First-principles data

When an In atom (with a share of the trapped electrons; neighbours O at 2.13, 2.17 and 2.25 Å; nearest metal In at 2.95 Å; 1.88 Å from the defect) at an O vacancy holding one H (charge -1; as H on metal; the missing O was bonded to 3 In and 1 Zn; nearest metals In at 1.9 Å, In at 2.2 Å, In at 2.2 Å, In at 2.4 Å and Zn at 2.9 Å) in amorphous 4:2:3 indium-gallium-zinc oxide is calculated with r2SCAN (remark: not checked against measurements; a learned potential made the glass; it may ionize in a larger cell; metals trap two of the electrons, and in HSE06 such forms are almost never as stable as charge +1; without the cell's charged background, about 0.2 eV higher per unit of positive charge; with the core hole its sign may differ), the initial-state In 1s binding-energy shift (relative to its element's mean in the defect-free film) is 0.18 eV and the initial-state In 1s binding-energy shift (relative to the same atom without the defect) is -0.01 eV.
We ran rev-vdW-DF2 on Pd on S's site in free-standing monolayer 1T-SnS2 (remark: such values missed their lab check) and found that its transition level above valence band (+1/0) is 0.17 eV, its transition level below conduction band (+1/0) is 1.32 eV and its transition level relative to the vacuum level (+1/0) is -6.78 eV.
We ran r2SCAN on an interstitial B atom (B_i) in iridium (Fm-3m) and found that its relaxation volume (216-site supercell) is 9.3 Å³, its distance from the defect atom to the nearest Ir atom is 2.05 Å and its Bader charge of the B defect atom is 0.39 e.
When the gas-phase dissociation Ni(acac)2 → Ni(acac) + acac (acac: acetylacetonato) is calculated with r²SCAN-D4//ωB97X-D3(BJ) (remark: not checked against measurements; a ground state's spin is unsure), the bond dissociation energy at 0 K is 4.11 eV.
We ran LAK on r²SCAN geometries on a Ga atom (neighbours O at 1.80, 1.88, 1.90 and 1.94 Å; nearest metal Ga at 2.84 Å; 2.12 Å from the defect) at an O vacancy (charge +1; the missing O was bonded to 3 Ga; nearest metals Ga at 1.7 Å, Ga at 2.1 Å, Ga at 2.4 Å, Ga at 2.6 Å and Ga at 3.3 Å) in amorphous Ga2O3 (remark: a learned potential made the glass; this form is never the stable one in HSE06) and found that its net s spin on the atom (in its PAW sphere) is 0.005 electrons, its net p spin on the atom (in its PAW sphere) is 0.012 electrons and its net d spin on the atom (in its PAW sphere) is 0.010 electrons.
When the (335) surface of NiSi2 (fluorite structure, unreconstructed, terrace ending in a whole Si-Ni-Si layer, vicinal to (111), third lowest-energy edge termination in PBEsol at midway chemical potentials, whose least coordinated atom is Ni with 4 neighbours, with 1 fewer Si atom per period than the crystal and its terraces would have) is calculated with PBEsol (remark: not checked against measurements), the work function is 4.52 eV.
We ran ωB97M-V//ωB97X-D3(BJ) on the gas-phase dissociative electron attachment e⁻ + ScFCl2 → ScFCl⁻ + Cl (remark: not checked against measurements) and found that its thermochemical threshold energy at 0 K is 3.94 eV.
We ran B3LYP-D4/C-PCM on the second transition state in the aqueous cleavage of the Si-C bond of SiF3-CH(SiH3)2 (a cluster model of SiC or SiCO) by F⁻ (3 further explicit waters, etchant at 1 mol/L, associative path; at this point: Si-C breaks and H transfer) and found that its Si-C distance (bond to the leaving group) is 2.448 Å and its magnitude of the imaginary frequency is 1054 cm-1.
We ran LAK on r²SCAN geometries on an O atom (bonded to 1 Ga and 3 Zn; 2.48 Å from the defect) at an O vacancy (charge 0; the missing O was bonded to 1 Ga and 3 Zn; nearest metals Zn at 1.5 Å, Zn at 1.6 Å, Zn at 1.9 Å, Ga at 2.6 Å and Zn at 3.1 Å) in amorphous 1:3:6 indium-gallium-zinc oxide (remark: such values missed their lab check; a learned potential made the glass; includes a lasting rearrangement of the glass; the sign means little, as η is near 1) and found that its quadrupole coupling C_Q of ¹⁷O is 2.13 MHz.
We ran ωB97M-V/C-PCM//B3LYP-D4 with no outer waters and a literature proton hydration energy on the aqueous half-reaction [Ru(OH)(H2O)5]²⁺ + e⁻ ⇌ [Ru(OH)(H2O)5]⁺ (remark: the same calculation in ωB97M-V/SMD missed its lab check) and found that its standard reduction potential vs SHE is 0.53 V.
We ran ωB97X-D3(BJ) on gaseous [(AlBr3)2]⁺ (doublet, cation of: aluminium tribromide dimer) and found that its Al-Al distance is 3.043 Å and its shortest Al-Br distance is 2.185 Å.
We ran r²SCAN+rVV10 on a single neon atom on a suspended graphene membrane with one six-membered ring removed and the 6 pore-rim atoms replaced by oxygen (remark: r2SCAN+rVV10 missed its lab check on the few such cases measured; only a gas that has settled in a well meets a barrier) and found that its energy relative to the free gas (at the transition state for passing through) is -0.040 eV.
We ran ωB97M-V/SMD//B3LYP-D4 on the Si-O bond-breaking step for hydridosilsesquioxane (cluster model SiH2(OH)-OSiH3) reacting with F⁻ in water (3 further explicit waters, etchant at 1 mol/L, associative path) (remark: this method missed its lab check; rough, as its top isn't a saddle) and found that its gas-phase electronic part of the Gibbs energy barrier at 25 °C is -91.3 kJ/mol, its continuum solvation part of the Gibbs energy barrier at 25 °C is 84.8 kJ/mol, its zero-point part of the Gibbs energy barrier at 25 °C is 9.7 kJ/mol, its thermal enthalpy part of the Gibbs energy barrier at 25 °C is -6.0 kJ/mol and its entropic (-TΔS) part of the Gibbs energy barrier at 25 °C is 65.7 kJ/mol.
When substitutional Zn on the Al site at the 180° domain wall lying in the (11-20) plane of wurtzite AlN (the armchair inversion boundary, charge -1, one defect per 107 Å² of wall) is calculated with r²SCAN+rVV10 (remark: not checked against measurements; uncorrected for its images' field, which can attract the wall), the binding energy to the wall (positive if they attract) is 0.016 eV and the size of its energy difference between the two domains is 0.000 eV.
We ran r2SCAN on vacancy-mediated migration of Mg in tantalum disilicide (P6_222) (on Si's site, paired with a vacancy of Si) (remark: not checked against measurements) and found that its solute-vacancy binding energy (positive if they attract) is 0.08 eV.
When wurtzite GaN with B on 8.33% of the cation sites ((0001) film at 0% biaxial strain, one quasi-random Ga44B4N48 cell, uniform polarization reversal through the layered hexagonal structure) is calculated with r²SCAN+rVV10, the spontaneous polarization (half the charge switched along c) is 138.3 μC/cm², the mean travel of the anions relative to the cations is 1.253 Å and the effective charge of an anion over its travel is -2.97 e.
We ran transition-state theory on HSE06-D3(BJ)//r²SCAN+rVV10 on HfCl4 adsorbed on amorphous SiO2 with 4.1 Si-CH3 per nm² (1.45 nm² cell) (remark: not checked against measurements; one patch of a glass that a learned potential made; the slab may have a lower form) and found that its Arrhenius activation energy of molecular desorption (250 °C) is 0.95 eV, its log10 of the rate constant of molecular desorption in s⁻¹ (150 °C) is 5.5, its log10 of the rate constant of molecular desorption in s⁻¹ (250 °C) is 7.7, its log10 of the rate constant of molecular desorption in s⁻¹ (350 °C) is 9.1 and its log10 of the rate constant of molecular desorption in s⁻¹ (450 °C) is 10.1.
We ran HISS on interstitial H in non-crystalline In-Ga oxide of metal ratio In:Ga = 1:1 (180-atom sample no. 6) (remark: a learned potential made the glass; the activation energy is too high, to judge by measurements) and found that its long-range migration barrier from the deepest site (charge +1) is 1.56 eV.
When an O atom (bonded to 1 In, 1 Ga and 1 Zn; 2.96 Å from the defect) at an O vacancy (charge 0; the missing O was bonded to 2 In, 1 Ga and 1 Zn; nearest metals Ga at 1.4 Å, Zn at 1.6 Å, In at 2.5 Å, In at 2.9 Å and Ga at 3.1 Å) in amorphous InGaZnO4 of low density (5.53 g/cm³) is calculated with r2SCAN (remark: not checked against measurements; a learned potential made the glass; with the core hole its sign may differ), the initial-state O 1s binding-energy shift (relative to its element's mean in the defect-free film) is -0.10 eV and the initial-state O 1s binding-energy shift (relative to the same atom without the defect) is 0.14 eV.
When MoF4 adsorbed on Si-terminated Mo3Si(110) is calculated with detailed balance with unit sticking on RPBE//rev-vdW-DF2 (remark: the same calculation in rev-vdW-DF2 missed its lab check on binding energies; a bond is so stretched that an adsorbate may be little more than its pieces), the log10 of the desorption rate constant in s⁻¹ (200 °C) is -2.3, the log10 of the desorption rate constant in s⁻¹ (300 °C) is 1.4 and the log10 of the desorption rate constant in s⁻¹ (400 °C) is 4.0.
We ran ωB97M-V//ωB97X-D3(BJ) on gaseous Ga(NH2)3 (name: triamidogallium) (remark: the ion is at best metastable) and found that its Ga 4p share of the extra electron's orbital in the relaxed anion is 29 %, its N 2p share of the extra electron's orbital in the relaxed anion is 23 %, its Ga 4s share of the extra electron's orbital in the relaxed anion is 21 %, its H 1s share of the extra electron's orbital in the relaxed anion is 5 %, its share of the extra electron's orbital in the relaxed anion that lies outside the free atoms' occupied shells is 20 % and its root-mean-square radius of the extra electron's orbital in the relaxed anion is 2.5 Å.
We ran HSE06 on a substitutional Si impurity at the La site complexed with an O monovacancy (Si_La–V_O) in A-type lanthana (in its lowest form at each charge) (remark: not checked against measurements) and found that its lowest principal value of the elastic dipole (positive if it expands the crystal) (charge +1, Fermi level at the valence band top) is -9.0 eV, its middle principal value of the elastic dipole (positive if it expands the crystal) (charge +1, Fermi level at the valence band top) is -7.1 eV and its highest principal value of the elastic dipole (positive if it expands the crystal) (charge +1, Fermi level at the valence band top) is 5.1 eV.
When an isolated pair of neutral Cr and Pd atoms (lowest electronic state found, relative to the separate atoms) is calculated with scalar-relativistic CCSD(T) (remark: not checked against measurements), the interaction energy (0.3 Å apart) is 7273.4 eV, the interaction energy (0.35 Å apart) is 4881.8 eV, the interaction energy (0.4 Å apart) is 3406.7 eV, the interaction energy (0.45 Å apart) is 2444.1 eV, the interaction energy (0.5 Å apart) is 1801.0 eV and the interaction energy (0.6 Å apart) is 1002.5 eV.
We ran ωB97X-D3(BJ) on the transition state of the gas-phase ligand exchange HfI4 + SiH3N(CH3)2 → Hf(N(CH3)2)I3 + SiH3I (singlet path) and found that its Hf-I distance (breaking bond) is 2.93 Å, its Hf-I Mayer bond order (breaking bond) is 0.54, its Si-N distance (breaking bond) is 2.24 Å, its Si-N Mayer bond order (breaking bond) is 0.40, its Hf-N distance (forming bond) is 2.12 Å and its Hf-N Mayer bond order (forming bond) is 0.78.
We ran r²SCAN+rVV10 on the reaction HfCp(NMe2)3 → Hf(C5H5)(NMe2)2* + NMe2* (HfCp(NMe2)3 = (cyclopentadienyl)tris(dimethylamido)hafnium) on a-Ta2O5 with an OH site density of 4.7 sites/nm² (1.27 nm² cell) (remark: one patch of a glass that a learned potential made; the slab has a lower form) and found that its Bader charge of the reacting Ta atom at the transition state is 2.97 e, its Bader charge of the reacting O atom at the transition state is -1.28 e, its Bader charge of the reacting Hf atom at the transition state is 2.40 e and its Bader charge of the reacting N atom at the transition state is -1.25 e.
When an ordered monolayer of the thiol C11H24OS (R-SH → RS* + ½ H2, R = 11-hydroxyundecyl) on pristine Mo(110) (4.77 molecules per nm², 1 per cell) is calculated with r²SCAN+rVV10 on rev-vdW-DF2 geometries (remark: not checked against measurements), the reaction energy per molecule (from the uncoated surface and the gas, negative if favourable) is -3.56 eV and the work function of the uncoated surface is 4.76 eV.
When the aqueous cleavage of the Si-N bond of Si(NH2)3-N(SiH3)2 (a cluster model of silicon nitride) by NH2OH (by its O) (3 further explicit waters, etchant at 1 mol/L, associative path) is calculated with ωB97M-V/SMD//B3LYP-D4 (remark: this method missed its lab check; the change with temperature is unreliable; ωB97M-V's Si-N barriers are far below those from measured etch rates), the Gibbs energy barrier at 80 °C (largest rise from the reactants or any minimum reached first) is 82.1 kJ/mol and the log10 of the Eyring rate per bond in s⁻¹ (80 °C, 1 mol/L of etchant) is 0.7.
We ran r²SCAN+rVV10//rev-vdW-DF2 on the reaction ScCpCl* → ScCl* + (Cp)* on Al/Sc-terminated Al3Sc(111) (remark: the same calculation in rev-vdW-DF2 missed its lab check; DFT didn't follow the whole path) and found that its activation barrier from the adsorbed reactant is 1.92 eV.
We ran PBEsol on r²SCAN+rVV10 geometries on the Mg_Ga–Hf_Ga defect pair at the (10-10) 180° domain wall in wurtzite GaN (the zigzag inversion boundary IDB*, charge 0, defect at (0.333, 0.667, 0) and (-0.333, 0.333, -0.5) of the non-polar parent's cell, one defect per 99 Å² of wall) (remark: not checked against measurements; a deeper place may be missing) and found that its binding energy to the wall (positive if they attract) is 0.104 eV.
When the short-circuited Pt/PbTiO3/Pt heterostructure (tetragonal P4mm film, all layers (001)-oriented) (13 cation planes thick, ending in TiO2, fcc Pt strained to fit the film, abrupt single-domain model) is calculated with RPBE on r²SCAN+rVV10 geometries (remark: not checked against measurements; a band edge is near the Fermi level in r2SCAN+rVV10, so carriers may spill into the film), the out-of-plane electric field in the film (negative if it opposes the polarization) is -2.1 MV/cm.
We ran r²SCAN with HSE06 band edges on a substitutional Ti impurity at the Ge site (Ti_Ge) in α-quartz germania (in the growth that favours it most, with chemical potentials relative to the elements of -4.72 eV for Ti and 0 eV for Ge) (remark: not converged with the cell's size; not checked against measurements) and found that its formation energy with Fermi level at valence band top (charge +3) is -1.46 eV.
We ran RPBE + Boltzmann transport on delta-dinickel silicide (remark: the same calculation in r2SCAN missed its lab check) and found that its electron mean free path at 295 K, as ρλ over the phonon-limited resistivity (along a) is 5.54 nm, its electron mean free path at 295 K, as ρλ over the phonon-limited resistivity (along b) is 6.15 nm, its electron mean free path at 295 K, as ρλ over the phonon-limited resistivity (along c) is 5.49 nm, its current-weighted electron mean free path at 295 K (along a) is 6.64 nm, its current-weighted electron mean free path at 295 K (along b) is 7.33 nm and its current-weighted electron mean free path at 295 K (along c) is 6.14 nm.